DFT results

We ran r2SCAN+rVV10 shifted to the HSE06 gap on Re2SCl8 [#12] and found that its n(0) is 2.75, its electronic dielectric constant is 7.58, its index of refraction n for 589 nm light is 3.32, its long-wavelength refractive-index anisotropy is 0.641, its birefringence Δn at 589 nm is 1.941 and its absorption threshold for vertical transitions at α = 1 μm⁻¹ is 1.06 eV.

When RbSbClF3 [#2] is calculated with r2SCAN shifted to the HSE06 gap, the n(0) is 1.69, the electronic dielectric constant is 2.84, the index of refraction n for 589 nm light is 1.72, the long-wavelength refractive-index anisotropy is 0.123, the birefringence Δn at 589 nm is 0.139 and the Abbe value is 30.

We ran r2SCAN+rVV10 shifted to the HSE06 gap on Al2InCsCl8 [#148] and found that its n(0) is 1.71, its electronic dielectric constant is 2.93, its index of refraction n for 589 nm light is 1.74, its long-wavelength refractive-index anisotropy is 0.003, its birefringence Δn at 589 nm is 0.003 and its Abbe value is 32.

When ZrSrN2 [#122] is calculated with r2SCAN shifted to the HSE06 gap, the n(0) is 2.38, the electronic dielectric constant is 5.67, the index of refraction n for 589 nm light is 2.51, the long-wavelength refractive-index anisotropy is 0.073, the birefringence Δn at 589 nm is 0.077 and the Abbe value is 15.